At the PBEsol+DMFT level, HfTiTa2Ge2 (I4mm) shows a maximum dynamically screened moment of a d shell in the paramagnetic state of 0.079 μB, a maximum instantaneous local moment of a d shell of 1.617 μB and a quasiparticle mass renormalization of 1.064.
According to GGA-PBEsol, ZrTa2MoGe2 (Fmm2) has a volume of 17 A^3/atom.